formula; system; theory; mean bond length ⟨d(Ni–S)⟩ [Å]; shortest intermolecular S···H distance [Å]; shortest intermolecular C···H distance [Å]; shortest intermolecular O···H distance [Å]; shortest intermolecular Ni···C distance [Å]
solid Ni(C4H10O2PS2)2 (C4H10O2PS2 has SMILES CCOP(=S)([S-])OCC); molecular crystal in the P21/c structure, primitive cell of 2 formula units; rev-vdW-DF2; 2.222; 2.94; 2.85; 2.65; 4.18